formula & space group & case & method & remark & top optical phonon [cm⁻¹] \\
\hline
PdPtTa2 & Cmmm, No. 65 & - & PET-MAD-S 1.6 (machine-learned potential) & without LO-TO splitting & 201 \\
CaBi2O6 & P-31m & - & GGA-PBEsol & without LO-TO splitting & 561 \\
CdHg5Se2Te4 & Cm, No. 8 & at 1 GPa & MACE-MPA-0 (machine-learned potential) & without LO-TO splitting & 152 \\
VSe (vanadium monoselenide) & P63/mmc, No. 194 & -2.4% (0001) biaxial strain, out-of-plane dimension fixed & HSE & not the ground state; without LO-TO splitting & 274 \\
Pt3Ru & Cmmm, No. 65 & - & HSE & without LO-TO splitting & 210 \\
CoGeTi & P-62m, No. 189 & -3.6% [11-20] uniaxial strain & GGA-PBEsol & without LO-TO splitting & 335 \\
GaHf3Rh6Zn2 & Immm, No. 71 & - & MACE-MPA-0 (machine-learned potential) & without LO-TO splitting & 202 \\
ordered Al0.5In0.5N & P-4m2, No. 115 & +3% [100] uniaxial strain & r²SCAN & without LO-TO splitting & 628 \\
Sn5Se4Te & R-3m & - & r²SCAN & without LO-TO splitting & 151 \\
Ge2Pd3 & P-3m1, No. 164 & - & GGA-PBEsol & without LO-TO splitting & 207 \\
LiSbSe2 & R-3m, No. 166 & - & PET-OMat-S+D3(BJ) (machine-learned potential) & without LO-TO splitting & 254 \\
Zr6WPt & I4/mmm & -1.6% uniaxial strain along [110] & r²SCAN & without LO-TO splitting & 202 \\
La2Rh2Sb & Immm, No. 71 & - & GGA-PBEsol & without LO-TO splitting & 173 \\
Au4Si & I-42m, No. 121 & -3% [110] uniaxial strain & HSE & without LO-TO splitting & 321 \\
NOIF4 & I4cm & at 3 GPa & r²SCAN+D3(BJ) & without LO-TO splitting & 2300 \\
Ba2SrCaSb2 & P-4m2 & - & PET-MAD-S 1.6 (machine-learned potential) & without LO-TO splitting & 171 \\
chalcopyrite CdGeP2 & I-42d & +1% biaxial strain in the (001) plane, other dimensions held & GGA-PBEsol & without LO-TO splitting & 367 \\
SSeTe2Zn4 & P3m1, No. 156 & - & SevenNet-l3i5 (machine-learned potential) & without LO-TO splitting & 287 \\
As4BeGe2Zn & I-4, No. 82 & applied [100]–[001] shear of +6.75% & PET-MAD-S 1.6+D3(BJ) (machine-learned potential) & without LO-TO splitting & 535 \\
AlGa3Ge4Pt4 & P-43m, No. 215 & +1% [001] uniaxial strain & GGA-PBEsol & without LO-TO splitting & 276 \\
ordered AlP0.625Sb0.375 & Pm, No. 6 & (010) in-plane biaxial strain of +1.5% & GGA-PBEsol & without LO-TO splitting & 428 \\
ordered Ba0.5Ca0.5 & Cmmm, No. 65 & in the unit cell of BaSr & WC & without LO-TO splitting & 116 \\
La3SnO & Pm-3m & - & PET-OMAD-S (machine-learned potential) & without LO-TO splitting & 301 \\
Ca2Zn3CdSe2Te4 & C2 & - & PET-OMat-S (machine-learned potential) & without LO-TO splitting & 223 \\
CuKMgS2 & P2/c, No. 13 & at 1.5 GPa & HISS & without LO-TO splitting & 427 \\
ZrAuCu4 & F-43m & -0.8% biaxial strain in the (111) plane & EAM (force field) & without LO-TO splitting & 365 \\
AgAu2W & P4/mmm, No. 123 & - & HSE & without LO-TO splitting & 161 \\
BaMg2Pb3S6 & C2/m, No. 12 & - & r²SCAN & without LO-TO splitting & 279 \\
Al2La6O & Fm-3m, No. 225 & - & MACE-MPA-0 (machine-learned potential) & without LO-TO splitting & 240 \\
Ba2HN2 & C2/c, No. 15 & (001) in-plane biaxial strain of +2% & GGA-PBEsol & without LO-TO splitting & 1327 \\
CoNb2Ru3 & R-3m, No. 166 & in the unit cell of Nb2Fe3Co & HSE & doubtful: a control may not isolate what it is meant to, or may not be quite as described; without LO-TO splitting & 307 \\
Cd4S5Sn & I4/mmm, No. 139 & - & r²SCAN & without LO-TO splitting & 268 \\